Relaxed structures from a DFT study of interstitial Ta in Al7BN8 (Cm)

They can include metastable forms and reference structures, such as a clean host or a free molecule. Learned potentials proposed many of the starting structures, and made any amorphous part.

A periodic cell (Al42B6N48Ta, charge -1), relaxed in HSE06 with forces of up to 0.35 eV/Å left:
97
Lattice="9.7657 0 0.0055 4.8829 -9.1373 0.0027 -0.0177 0 -10.5579" pbc="T T T"
Al 7.371 -4.62 -9.856
Al 7.371 -1.469 -9.855
N 5.469 -7.652 -9.656
Al 7.351 -7.688 -9.653
N 10.352 -7.576 -9.654
Al 2.473 -4.58 -9.729
N 5.489 -4.562 -9.707
N 10.379 -4.59 -9.74
Al 2.473 -1.51 -9.729
N 5.489 -1.528 -9.707
N 10.38 -1.5 -9.739
Al 12.234 -7.54 -9.65
N 8.044 -4.792 -8.08
N 8.045 -1.297 -8.079
Al 4.836 -4.642 -7.962
Al 4.836 -1.45 -7.962
Al 4.934 -7.598 -7.885
Al 9.817 -7.63 -7.883
N 2.961 -4.712 -7.868
Al 9.934 -4.627 -7.947
Al 9.934 -1.464 -7.947
N 2.961 -1.376 -7.868
N 7.905 -7.811 -7.811
N 12.787 -7.415 -7.807
N 5.366 -3.046 -7.161
Ta 7.394 -3.046 -7.237
N 10.408 -3.046 -7.093
N 5.712 -9.106 -7.04
B 7.328 -9.131 -7.038
Al 12.269 -9.053 -6.998
Al 7.387 -6.173 -7.001
N 5.54 -6.074 -7.044
N 10.595 -6.122 -7.038
B 12.211 -6.096 -7.035
Al 2.515 -3.045 -7.019
N 5.54 -0.016 -7.044
N 12.756 -6.068 -5.457
N 2.991 -0.021 -5.462
B 7.726 -3.044 -5.351
Al 9.76 -9.132 -5.316
N 12.895 -9.074 -5.263
N 8.012 -6.152 -5.265
Al 4.877 -6.095 -5.318
Al 9.888 -6.089 -5.291
N 3.149 -3.045 -5.291
Al 5.092 -3.046 -5.291
Al 9.791 -3.046 -5.288
Al 0.122 0 -5.296
N 5.502 -7.592 -4.403
Al 7.378 -7.648 -4.394
N 10.383 -7.636 -4.4
Al 12.26 -7.58 -4.392
N 5.455 -4.629 -4.356
N 10.425 -4.573 -4.413
Al 2.52 -4.527 -4.406
Al 2.519 -1.562 -4.406
N 5.455 -1.461 -4.358
N 10.423 -1.517 -4.412
Al 7.328 -4.777 -4.207
Al 7.328 -1.312 -4.208
N 8.089 -3.045 -3.937
Al 9.777 -4.582 -2.659
Al 9.778 -1.508 -2.658
Al 4.943 -7.63 -2.626
N 7.918 -7.579 -2.565
Al 9.826 -7.598 -2.623
N 12.8 -7.648 -2.563
Al 4.945 -4.572 -2.584
Al 4.945 -1.518 -2.586
N 3.032 -4.411 -2.544
N 3.03 -1.678 -2.545
N 7.886 -4.945 -2.407
N 7.886 -1.146 -2.408
Al 7.433 -3.045 -1.958
N 10.565 -9.091 -1.752
N 5.682 -6.137 -1.754
N 10.419 -6.082 -1.768
B 2.45 -3.045 -1.8
N 5.576 -3.045 -1.783
N 10.566 -3.046 -1.812
N 0.654 -0.007 -1.773
B 12.234 -9.041 -1.711
B 7.349 -6.187 -1.713
Al 12.25 -6.05 -1.739
Al 2.485 -0.039 -1.744
N 12.743 -9.021 -0.167
N 7.86 -6.206 -0.17
N 3.006 -3.045 -0.178
Al 14.64 -9.124 -0.058
Al 9.757 -6.104 -0.061
Al 4.914 -3.045 -0.068
N 7.998 -3.044 -0.096
Al 9.88 -3.045 -0.066
Al 9.879 -9.106 -0.024
Al 4.995 -6.122 -0.026
N 12.893 -6.076 -0.01
N 3.128 -0.014 -0.016

A periodic cell (Al42B6N48Ta, charge -2, net moment 1 μB), relaxed in HSE06 with forces of up to 0.18 eV/Å left:
97
Lattice="9.7657 0 0.0055 4.8829 -9.1373 0.0027 -0.0177 0 -10.5579" pbc="T T T"
Al 7.361 -4.546 -9.8
Al 7.361 -1.544 -9.801
N 5.458 -7.662 -9.659
Al 7.343 -7.67 -9.657
N 10.342 -7.566 -9.656
Al 12.226 -7.557 -9.654
Al 2.483 -4.584 -9.728
N 5.463 -4.572 -9.718
N 10.393 -4.586 -9.742
Al 2.483 -1.506 -9.728
N 5.462 -1.519 -9.718
N 10.393 -1.504 -9.743
N 8.078 -4.826 -8.066
N 8.078 -1.262 -8.066
Al 4.846 -4.632 -7.965
Al 4.846 -1.458 -7.964
Al 9.948 -1.462 -7.951
Al 4.932 -7.601 -7.887
Al 9.815 -7.627 -7.885
N 2.97 -4.717 -7.866
Al 9.947 -4.63 -7.95
N 2.969 -1.371 -7.866
N 7.904 -7.816 -7.813
N 12.787 -7.411 -7.809
N 5.356 -3.046 -7.151
Ta 7.405 -3.044 -7.239
N 10.435 -3.045 -7.107
N 5.722 -9.104 -7.039
B 7.333 -9.13 -7.04
Al 12.277 -9.049 -6.995
Al 7.394 -6.177 -6.998
N 5.544 -6.076 -7.046
N 10.605 -6.125 -7.037
B 12.216 -6.097 -7.036
Al 2.536 -3.045 -7.02
N 5.544 -0.014 -7.046
N 12.76 -6.066 -5.456
N 2.995 -0.023 -5.461
Al 9.761 -9.13 -5.317
N 12.897 -9.055 -5.261
N 8.014 -6.171 -5.263
Al 4.878 -6.097 -5.32
Al 9.887 -6.087 -5.294
N 3.157 -3.045 -5.286
Al 5.118 -3.045 -5.287
B 7.755 -3.045 -5.32
Al 9.8 -3.046 -5.309
Al 0.121 -0.003 -5.299
Al 7.376 -7.654 -4.387
N 5.501 -7.595 -4.401
N 10.382 -7.632 -4.398
Al 12.258 -7.573 -4.384
N 5.449 -4.638 -4.352
N 10.432 -4.574 -4.417
Al 2.526 -4.526 -4.403
Al 2.525 -1.563 -4.403
N 5.449 -1.452 -4.353
N 10.43 -1.516 -4.417
Al 7.331 -4.77 -4.234
Al 7.331 -1.321 -4.234
N 8.111 -3.046 -3.874
Al 9.749 -4.568 -2.671
Al 9.75 -1.522 -2.671
Al 4.932 -7.637 -2.624
N 7.911 -7.597 -2.562
Al 9.815 -7.591 -2.621
N 12.793 -7.631 -2.559
Al 4.95 -4.578 -2.581
Al 4.95 -1.513 -2.582
N 3.037 -4.413 -2.542
N 3.035 -1.678 -2.542
N 7.866 -4.972 -2.426
N 7.866 -1.119 -2.426
Al 7.437 -3.044 -1.981
N 10.553 -9.081 -1.752
N 5.671 -6.147 -1.754
N 10.403 -6.07 -1.769
B 2.45 -3.045 -1.804
N 5.575 -3.045 -1.784
N 10.584 -3.046 -1.825
N 0.638 -0.019 -1.774
B 12.219 -9.044 -1.704
B 7.335 -6.182 -1.705
Al 12.236 -6.042 -1.736
Al 2.471 -0.048 -1.741
N 12.721 -9.052 -0.156
N 7.838 -6.175 -0.158
N 3.004 -3.045 -0.182
N 8.033 -3.045 -0.166
Al 9.733 -6.086 -0.058
Al 4.908 -3.045 -0.068
Al 9.897 -3.046 -0.083
Al 9.733 -0.005 -0.058
Al 9.874 -9.099 -0.025
Al 4.99 -6.129 -0.027
N 12.884 -6.088 -0.01
N 3.119 -0.002 -0.016

A periodic cell (Al42B6N48Ta, charge -3, net moment 2 μB), relaxed in HSE06 with forces of up to 0.31 eV/Å left:
97
Lattice="9.7657 0 0.0055 4.8829 -9.1373 0.0027 -0.0177 0 -10.5579" pbc="T T T"
N 12.919 -6.089 -10.544
N 8.031 -3.047 -10.544
N 3.153 -0.004 -10.549
N 10.486 -4.585 -9.752
N 5.488 -4.582 -9.676
Al 7.386 -4.57 -9.661
Al 2.569 -4.508 -9.684
Al 2.568 -1.584 -9.682
N 5.488 -1.511 -9.679
Al 7.385 -1.52 -9.67
N 10.487 -1.51 -9.749
N 5.494 -7.662 -9.638
Al 7.385 -7.662 -9.634
N 10.379 -7.57 -9.637
Al 12.27 -7.569 -9.631
N 8.302 -4.862 -8.077
N 8.298 -1.217 -8.1
Al 4.925 -7.628 -7.859
Al 9.816 -7.604 -7.858
Al 4.794 -4.698 -7.946
Al 10.156 -4.675 -7.931
Al 4.791 -1.389 -7.949
Al 10.143 -1.419 -7.926
N 7.916 -7.723 -7.786
N 12.793 -7.505 -7.781
N 2.903 -4.912 -7.807
N 2.901 -1.176 -7.806
Al 2.692 -3.045 -7.097
N 4.664 -3.042 -7.14
B 6.099 -3.039 -7.104
N 10.42 -9.129 -7.029
N 5.76 -9.04 -6.968
B 7.346 -9.035 -7.028
N 10.643 -6.19 -6.964
B 12.231 -6.193 -7.02
N 5.537 -6.101 -7.033
Al 7.394 -6.06 -7.013
N 10.465 -3.051 -7.023
Ta 8.008 -3.048 -7.016
Al 7.396 -0.046 -7.01
N 7.925 -9.096 -5.385
N 12.806 -6.129 -5.388
Al 5.01 -9.13 -5.269
Al 4.915 -6.093 -5.299
N 8.015 -6.088 -5.256
Al 9.895 -6.099 -5.264
Al 4.917 -0.001 -5.299
N 12.9 -9.133 -5.249
N 3.027 -3.045 -5.202
Al 4.94 -3.046 -5.248
Al 9.998 -3.04 -5.158
N 8.191 -3.059 -4.797
N 5.523 -7.581 -4.364
Al 7.402 -7.586 -4.369
N 10.404 -7.646 -4.362
Al 12.284 -7.64 -4.367
Al 2.547 -4.589 -4.377
N 5.493 -4.588 -4.358
Al 2.549 -1.5 -4.375
N 5.495 -1.505 -4.36
Al 7.389 -4.607 -4.323
N 10.475 -4.631 -4.333
Al 7.395 -1.496 -4.345
N 10.475 -1.457 -4.331
Al 4.976 -7.624 -2.597
Al 9.859 -7.606 -2.594
Al 4.983 -4.563 -2.577
Al 9.847 -4.599 -2.602
Al 4.987 -1.53 -2.58
Al 9.844 -1.492 -2.6
N 12.829 -7.721 -2.53
N 7.947 -7.503 -2.53
N 7.928 -4.77 -2.47
N 3.08 -4.459 -2.549
N 3.08 -1.634 -2.547
N 7.927 -1.323 -2.477
N 10.611 -9.123 -1.751
N 5.73 -6.107 -1.751
B 2.511 -3.044 -1.8
N 10.596 -3.045 -1.805
N 5.566 -9.125 -1.725
B 12.263 -9.128 -1.713
B 7.38 -6.103 -1.71
N 10.449 -6.104 -1.724
Al 12.29 -6.082 -1.703
N 5.596 -3.046 -1.733
Al 7.433 -3.045 -1.728
Al 2.524 -0.01 -1.708
N 3.043 -3.046 -0.332
N 12.755 -9.104 -0.172
N 7.873 -6.125 -0.166
Al 9.918 -9.104 -0.01
Al 5.035 -6.127 -0.01
Al 9.779 -6.075 -0.008
Al 4.906 -3.047 -0.011
Al 9.947 -3.046 -0.02
Al 0.011 -0.021 -0.011

A periodic cell (Al42B6N48Ta, charge +5), relaxed in DD-RSH-CAM with forces of up to 0.22 eV/Å left:
97
Lattice="9.7657 0 0.0055 4.8829 -9.1373 0.0027 -0.0177 0 -10.5579" pbc="T T T"
Al 9.716 -6.047 -10.549
N 7.975 -3.035 -10.384
Al 7.157 -1.395 -9.858
Al 2.693 -4.612 -9.795
Al 2.726 -1.5 -9.803
N 5.321 -4.564 -9.678
Al 7.148 -4.622 -9.749
N 5.335 -1.53 -9.694
N 5.449 -7.691 -9.608
Al 7.328 -7.644 -9.627
Al 12.215 -7.579 -9.644
N 10.337 -7.546 -9.611
N 10.425 -4.534 -9.612
N 10.466 -1.564 -9.62
Ta 8.897 -2.905 -8.569
N 7.962 -1.394 -8.095
N 2.974 -4.537 -7.969
N 3.024 -1.583 -7.981
Al 4.853 -4.602 -7.88
Al 4.918 -1.537 -7.877
Al 9.813 -7.68 -7.847
Al 4.914 -7.558 -7.848
Al 10.877 -4.775 -7.838
N 7.729 -4.331 -7.775
Al 1.18 -1.273 -7.841
N 7.915 -7.655 -7.718
N 12.782 -7.521 -7.727
N 10.453 -3.019 -7.12
N 5.504 -6.049 -7.003
Al 2.681 -3.05 -6.973
N 5.592 -3.092 -6.96
N 5.516 -0.061 -7.011
Al 7.355 -0.035 -6.989
N 5.823 -8.912 -6.893
N 10.674 -6.29 -6.899
Al 7.343 -6.025 -6.948
B 7.289 -8.609 -6.694
B 12.163 -6.57 -6.721
B 7.033 -3.369 -6.73
N 7.874 -9.034 -5.38
N 12.748 -6.195 -5.384
N 7.776 -3.099 -5.447
Al 9.774 -9.13 -5.265
Al 4.882 -6.115 -5.26
Al 9.723 -3.062 -5.34
N 7.979 -0.05 -5.277
Al 4.953 -9.12 -5.222
N 7.974 -6.069 -5.243
Al 9.834 -6.126 -5.214
N 3.095 -3.051 -5.248
Al 4.948 -3.052 -5.168
Al 2.456 -4.576 -4.4
N 5.471 -4.61 -4.351
N 10.347 -4.55 -4.431
N 10.343 -1.561 -4.44
Al 2.456 -1.528 -4.399
N 5.47 -1.498 -4.362
Al 7.331 -1.513 -4.358
Al 12.231 -7.723 -4.313
N 5.479 -7.598 -4.329
N 10.362 -7.647 -4.331
Al 7.347 -7.527 -4.286
Al 7.335 -4.63 -4.298
Al 4.937 -7.649 -2.565
Al 9.823 -7.585 -2.563
Al 4.964 -4.579 -2.58
Al 9.818 -4.6 -2.635
N 3.045 -4.452 -2.589
N 3.049 -1.645 -2.586
Al 4.975 -1.518 -2.587
Al 9.81 -1.502 -2.646
N 12.787 -7.766 -2.521
N 7.907 -7.457 -2.488
N 7.913 -4.701 -2.484
N 7.913 -1.426 -2.527
B 2.5 -3.051 -1.97
N 10.634 -3.048 -1.943
Al 7.359 -9.126 -1.738
N 10.585 -9.116 -1.74
B 12.205 -9.079 -1.742
N 5.706 -6.112 -1.735
B 7.317 -6.119 -1.727
N 10.409 -6.062 -1.701
Al 12.241 -6.109 -1.744
Al 7.42 -3.052 -1.695
N 5.572 -3.05 -1.73
N 0.645 -0.038 -1.718
N 2.903 -3.058 -0.287
N 12.724 -9.091 -0.189
Al 10.619 -3.056 -0.17
N 7.829 -6.092 -0.087
Al 4.853 -3.052 -0.085
N 8.008 -9.072 -0.016
Al 9.857 -9.045 -0.024
Al 4.986 -6.179 -0.022
N 12.9 -6.153 -0.026
Al 9.743 -0.043 -0.003

A periodic cell (Al42B6N48Ta, charge +4, net moment 1 μB), relaxed in DD-RSH-CAM with forces of up to 0.15 eV/Å left:
97
Lattice="9.7657 0 0.0055 4.8829 -9.1373 0.0027 -0.0177 0 -10.5579" pbc="T T T"
Al 4.922 -9.131 -10.553
Al 9.805 -6.17 -10.55
Al 5.08 -6.138 -10.522
N 12.993 -6.091 -10.491
N 8.08 -3.082 -10.514
Al 9.965 -3.082 -10.548
N 3.227 -0.072 -10.497
Al 5.081 -0.026 -10.522
Al 2.497 -4.628 -9.677
Al 7.533 -4.643 -9.726
N 10.414 -4.648 -9.66
Al 2.498 -1.535 -9.676
Al 7.532 -1.52 -9.727
N 10.416 -1.515 -9.66
Al 7.429 -7.722 -9.61
N 10.429 -7.651 -9.584
N 5.545 -7.65 -9.586
Al 12.312 -7.579 -9.608
N 5.566 -4.381 -9.472
N 5.566 -1.783 -9.472
B 5.88 -3.082 -8.697
N 8.112 -4.799 -7.93
Al 10.044 -4.728 -7.879
N 8.111 -1.363 -7.93
Al 10.044 -1.436 -7.879
N 7.959 -7.854 -7.758
Al 9.868 -7.664 -7.815
Al 4.985 -7.639 -7.817
N 12.842 -7.447 -7.754
Al 4.746 -4.783 -7.763
N 2.918 -4.708 -7.785
N 2.919 -1.454 -7.785
Al 4.747 -1.382 -7.763
N 5.569 -3.083 -7.186
Ta 7.748 -3.082 -7.082
N 5.581 -6.132 -6.954
N 10.211 -3.081 -6.969
N 5.581 -0.032 -6.954
N 5.759 -9.113 -6.941
B 7.343 -9.119 -6.926
Al 12.3 -9.032 -6.931
Al 7.417 -6.268 -6.934
N 10.641 -6.189 -6.94
B 12.226 -6.182 -6.923
Al 2.421 -3.081 -6.943
N 12.793 -6.132 -5.378
N 3.027 -0.032 -5.383
N 3.11 -3.082 -5.253
Al 4.92 -6.151 -5.224
N 8.046 -6.128 -5.224
Al 9.925 -6.146 -5.195
Al 4.968 -3.082 -5.196
Al 0.159 -0.018 -5.2
Al 4.919 -0.013 -5.224
N 8.046 -0.036 -5.224
N 7.942 -3.082 -5.118
Al 9.872 -3.082 -5.102
N 5.53 -4.616 -4.364
N 5.531 -1.548 -4.364
N 10.43 -7.683 -4.307
Al 12.307 -7.673 -4.311
N 5.547 -7.618 -4.309
Al 7.424 -7.628 -4.313
Al 2.537 -4.597 -4.331
N 10.437 -4.612 -4.307
Al 2.537 -1.566 -4.331
N 10.436 -1.552 -4.307
Al 7.407 -4.703 -4.241
Al 7.407 -1.461 -4.241
Al 4.999 -4.599 -2.576
Al 4.999 -1.565 -2.576
N 12.862 -7.777 -2.481
Al 5.014 -7.656 -2.539
Al 9.897 -7.645 -2.536
N 7.979 -7.523 -2.484
Al 9.901 -4.643 -2.528
N 3.092 -4.467 -2.501
N 3.092 -1.696 -2.502
Al 9.902 -1.521 -2.528
N 7.978 -4.765 -2.447
N 7.979 -1.398 -2.447
B 2.484 -3.082 -1.758
B 7.409 -6.151 -1.697
N 5.768 -6.101 -1.694
N 10.505 -6.147 -1.674
Al 12.339 -6.126 -1.673
N 5.611 -3.081 -1.726
Al 7.454 -3.081 -1.693
N 10.644 -3.082 -1.739
N 5.768 -0.062 -1.695
N 0.739 -0.016 -1.679
Al 2.574 -0.037 -1.679
B 7.409 -0.012 -1.697
N 12.793 -9.118 -0.12
N 7.91 -6.183 -0.122
N 2.991 -3.082 -0.121
Al 4.811 -3.082 -0.135

A periodic cell (Al42B6N48Ta, charge +3), relaxed in DD-RSH-CAM with forces of up to 0.24 eV/Å left:
97
Lattice="9.7657 0 0.0055 4.8829 -9.1373 0.0027 -0.0177 0 -10.5579" pbc="T T T"
Al 0.031 -0.002 -10.551
Al 9.797 -6.162 -10.545
Al 5.086 -6.122 -10.506
N 12.991 -6.1 -10.494
N 8.098 -3.082 -10.539
Al 9.97 -3.082 -10.549
N 3.226 -0.063 -10.499
Al 5.087 -0.043 -10.507
Al 2.509 -4.63 -9.677
Al 7.506 -4.614 -9.704
N 10.433 -4.647 -9.665
Al 2.51 -1.533 -9.677
Al 7.505 -1.55 -9.705
N 10.434 -1.516 -9.665
N 5.542 -7.653 -9.587
Al 7.428 -7.713 -9.612
N 10.427 -7.648 -9.585
Al 12.312 -7.588 -9.609
N 5.553 -4.405 -9.478
N 5.553 -1.76 -9.478
B 6.013 -3.082 -8.643
N 8.151 -4.841 -7.939
Al 10.056 -4.731 -7.882
Al 10.056 -1.433 -7.882
N 8.151 -1.321 -7.94
N 7.959 -7.857 -7.757
Al 9.867 -7.669 -7.816
Al 4.984 -7.633 -7.818
N 12.841 -7.443 -7.752
Al 4.752 -4.754 -7.769
N 2.918 -4.711 -7.782
N 2.919 -1.451 -7.782
Al 4.752 -1.411 -7.768
Ta 7.737 -3.081 -7.182
N 5.528 -3.083 -7.141
N 5.578 -6.122 -6.957
N 10.223 -3.082 -6.978
N 5.578 -0.042 -6.957
N 5.762 -9.108 -6.939
B 7.344 -9.12 -6.927
Al 12.302 -9.034 -6.935
Al 7.419 -6.266 -6.939
N 10.645 -6.194 -6.938
B 12.227 -6.181 -6.924
Al 2.42 -3.081 -6.938
N 12.791 -6.131 -5.373
N 3.025 -0.032 -5.379
Al 4.918 -6.146 -5.225
N 8.04 -6.129 -5.223
Al 9.919 -6.145 -5.196
N 3.108 -3.082 -5.246
Al 4.978 -3.082 -5.219
Al 0.154 -0.02 -5.2
Al 4.918 -0.018 -5.225
N 8.04 -0.035 -5.223
N 7.925 -3.082 -5.127
Al 9.836 -3.082 -5.118
N 5.521 -4.616 -4.358
N 5.521 -1.548 -4.359
N 10.425 -7.683 -4.306
Al 12.304 -7.675 -4.31
N 5.542 -7.618 -4.308
Al 7.421 -7.626 -4.313
Al 7.401 -4.682 -4.256
Al 2.533 -4.592 -4.331
N 10.431 -4.609 -4.312
Al 2.533 -1.572 -4.331
N 10.431 -1.556 -4.311
Al 7.401 -1.481 -4.256
Al 4.998 -4.594 -2.57
Al 4.998 -1.57 -2.571
N 12.858 -7.775 -2.481
Al 5.011 -7.653 -2.535
Al 9.894 -7.648 -2.532
N 7.976 -7.525 -2.483
N 7.973 -4.767 -2.456
Al 9.895 -4.64 -2.533
N 3.09 -4.468 -2.499
N 3.089 -1.694 -2.499
Al 9.895 -1.524 -2.532
N 7.973 -1.396 -2.456
B 2.487 -3.081 -1.753
N 5.763 -6.1 -1.69
B 7.405 -6.142 -1.691
N 10.499 -6.146 -1.674
Al 12.335 -6.127 -1.67
N 5.608 -3.081 -1.709
Al 7.455 -3.081 -1.7
N 10.647 -3.082 -1.741
N 5.763 -0.063 -1.691
N 0.733 -0.017 -1.68
Al 2.57 -0.036 -1.676
B 7.405 -0.021 -1.692
N 12.787 -9.134 -0.117
N 7.904 -6.167 -0.12
N 3.001 -3.082 -0.123
Al 4.829 -3.082 -0.095

A periodic cell (Al42B6N48Ta, charge +2, net moment 1 μB), relaxed in DD-RSH-CAM with forces of up to 0.16 eV/Å left:
97
Lattice="9.7657 0 0.0055 4.8829 -9.1373 0.0027 -0.0177 0 -10.5579" pbc="T T T"
Al 9.791 -6.154 -10.542
Al 5.089 -6.116 -10.498
N 12.991 -6.107 -10.496
N 8.099 -3.082 -10.544
Al 9.968 -3.082 -10.546
N 3.226 -0.056 -10.502
Al 0.025 -0.01 -10.548
Al 5.09 -0.049 -10.498
Al 2.516 -4.633 -9.676
Al 7.498 -4.606 -9.675
N 10.448 -4.645 -9.675
Al 7.498 -1.557 -9.675
Al 2.517 -1.53 -9.676
N 10.449 -1.519 -9.676
N 5.539 -7.657 -9.588
Al 7.428 -7.705 -9.61
N 10.424 -7.644 -9.585
Al 12.311 -7.596 -9.607
N 5.544 -4.415 -9.476
N 5.543 -1.749 -9.476
B 6.044 -3.081 -8.594
N 8.184 -4.902 -7.981
N 8.184 -1.26 -7.982
Al 10.036 -4.739 -7.89
Al 10.035 -1.425 -7.891
N 7.956 -7.864 -7.755
Al 9.863 -7.666 -7.813
Al 4.98 -7.636 -7.815
N 12.838 -7.437 -7.751
N 2.914 -4.719 -7.783
Al 4.75 -4.747 -7.761
N 2.914 -1.443 -7.784
Al 4.749 -1.417 -7.761
N 5.445 -3.082 -7.142
Ta 7.767 -3.081 -7.132
Al 12.306 -9.053 -6.958
Al 7.423 -6.248 -6.962
N 5.576 -6.124 -6.958
N 10.231 -3.081 -6.984
N 5.576 -0.039 -6.958
N 5.769 -9.107 -6.937
B 7.344 -9.123 -6.937
N 10.652 -6.195 -6.936
B 12.227 -6.177 -6.933
Al 2.417 -3.081 -6.944
N 12.796 -6.13 -5.37
N 3.03 -0.034 -5.375
Al 4.921 -6.144 -5.228
N 8.038 -6.128 -5.229
Al 9.918 -6.142 -5.202
N 3.104 -3.082 -5.245
Al 4.982 -3.082 -5.242
Al 0.152 -0.022 -5.207
Al 4.922 -0.02 -5.229
N 8.038 -0.036 -5.229
N 7.934 -3.082 -5.079
Al 9.839 -3.082 -5.123
N 5.517 -4.614 -4.355
N 5.517 -1.549 -4.355
N 10.424 -7.681 -4.306
Al 12.304 -7.675 -4.32
N 5.542 -7.62 -4.309
Al 7.421 -7.626 -4.322
Al 7.399 -4.683 -4.256
Al 2.536 -4.591 -4.332
N 10.435 -4.611 -4.31
Al 2.536 -1.572 -4.332
N 10.434 -1.553 -4.31
Al 7.399 -1.481 -4.256
Al 4.997 -4.592 -2.567
Al 4.997 -1.572 -2.568
N 12.857 -7.772 -2.487
Al 5.009 -7.651 -2.536
Al 9.892 -7.65 -2.533
N 7.974 -7.528 -2.49
N 7.97 -4.771 -2.456
Al 9.893 -4.64 -2.534
N 3.089 -4.47 -2.497
N 3.088 -1.693 -2.497
Al 9.893 -1.524 -2.534
N 7.971 -1.392 -2.457
N 5.759 -6.101 -1.69
B 7.406 -6.139 -1.686
N 10.496 -6.147 -1.675
Al 12.334 -6.129 -1.669
B 2.49 -3.082 -1.746
N 5.608 -3.081 -1.704
Al 7.456 -3.081 -1.695
N 10.647 -3.082 -1.742
N 5.759 -0.062 -1.691
N 0.731 -0.016 -1.681
Al 2.569 -0.034 -1.675
B 7.406 -0.024 -1.687
N 7.898 -6.162 -0.13
N 3.012 -3.082 -0.125
Al 4.844 -3.083 -0.076
N 7.897 -0.002 -0.13

A periodic cell (Al42B6N48Ta, charge +1, net moment 2 μB), relaxed in DD-RSH-CAM:
97
Lattice="9.7657 0 0.0055 4.8829 -9.1373 0.0027 -0.0177 0 -10.5579" pbc="T T T"
Al 4.981 -6.056 -10.506
Al 9.762 -6.095 -10.545
N 12.865 -6.106 -10.527
Al 9.864 -3.064 -10.504
Al 4.88 -3.025 -10.548
N 7.983 -3.015 -10.53
Al 5.116 -9.129 -10.358
N 7.808 -9.129 -10.42
Al 9.663 -9.128 -10.371
N 12.99 -9.129 -10.263
Al 7.361 -7.567 -9.575
N 10.355 -7.608 -9.617
N 5.523 -7.54 -9.567
Al 2.488 -4.597 -9.64
N 10.375 -4.608 -9.629
N 5.491 -4.512 -9.631
Al 7.371 -4.524 -9.638
Al 2.479 -1.554 -9.578
N 10.406 -1.579 -9.565
N 5.473 -1.511 -9.62
Al 12.255 -7.559 -9.542
Al 7.373 -1.561 -9.545
Al 4.954 -4.561 -7.859
Al 9.838 -4.558 -7.856
N 7.929 -7.727 -7.76
Al 4.949 -7.566 -7.814
Al 9.839 -7.613 -7.814
N 3.04 -4.687 -7.81
N 7.924 -4.434 -7.807
Al 9.831 -1.554 -7.812
Al 4.958 -1.506 -7.817
N 3.048 -1.395 -7.762
N 12.796 -7.446 -7.724
N 7.912 -1.676 -7.728
N 5.702 -9.128 -7.023
B 7.347 -9.13 -6.999
N 10.438 -9.128 -6.968
N 5.547 -6.053 -6.98
Al 7.382 -6.059 -6.976
N 10.592 -6.078 -7.007
B 12.227 -6.074 -6.977
Al 2.5 -3.062 -6.979
N 10.43 -3.066 -6.977
N 5.71 -3.041 -7.01
B 7.344 -3.047 -6.98
Al 12.271 -9.129 -6.944
N 7.892 -9.129 -5.413
N 12.727 -6.049 -5.42
N 7.844 -3.073 -5.423
Al 5 -9.129 -5.27
Al 9.781 -9.129 -5.257
Al 4.859 -6.067 -5.285
N 8.039 -6.063 -5.264
Al 9.907 -6.056 -5.266
N 3.156 -3.057 -5.266
Al 5.024 -3.064 -5.269
Al 9.742 -3.053 -5.282
N 12.88 -9.129 -5.2
Al 7.37 -7.567 -4.465
Al 2.487 -1.554 -4.468
N 5.538 -7.577 -4.448
Al 12.262 -7.574 -4.388
Al 7.372 -4.606 -4.354
Al 2.489 -4.514 -4.356
Al 7.38 -1.547 -4.391
N 10.421 -1.543 -4.446
N 10.36 -7.607 -4.331
N 5.489 -4.596 -4.332
N 10.372 -4.524 -4.329
N 5.478 -1.512 -4.333
Al 9.585 -7.427 -2.666
N 13.096 -7.37 -2.705
N 8.215 -1.752 -2.707
Al 4.702 -1.692 -2.668
Al 5.246 -7.476 -2.646
N 7.716 -7.408 -2.562
Al 9.821 -4.577 -2.559
Al 4.939 -4.543 -2.561
N 2.832 -1.712 -2.564
Al 10.13 -1.643 -2.643
N 7.912 -4.731 -2.495
N 3.03 -4.39 -2.497
N 9.593 -9.127 -1.769
B 10.925 -9.129 -1.793
N 5.472 -9.128 -1.694
Al 7.468 -9.128 -1.683
Ta 12.919 -9.13 -1.719
N 10.414 -6.115 -1.724
N 5.733 -5.991 -1.67
B 7.309 -6.016 -1.708
Al 12.269 -6.026 -1.708
B 2.426 -3.105 -1.71
Al 7.386 -3.096 -1.711
N 10.617 -3.129 -1.668
N 5.532 -3.005 -1.727
N 7.893 -6.074 -0.112
N 3.01 -3.046 -0.115
